First-principles data

| Compound | Space group | Case | Theory | Remark | Result |
|---|---|---|---|---|---|
| Sr3FeN3 | P6_3/m | (10-11) face | DFT-r2SCAN | on (10−11), with the saddle 0.71 eV below the gas | dissociative adsorption barrier of gas-phase NH3 (r2SCAN) 0.00 eV |
| Cu8Al7VO16 | R-3m | (01-12) face | DFT-r2SCAN | - | γ_surf 1.04 J m-2 |
| ZrVSi | I4/mmm | - | DFT-r2SCAN | - | magnetic moment per atom 0.00 μ_B/atom |
| Ca2ZnS3 | Cc | - | r²SCAN+rVV10 | - | mass density 3.12 g/cm^3; formation energy with respect to competing phases 128 meV atom⁻¹; cohesive energy 4.40 eV atom⁻¹ |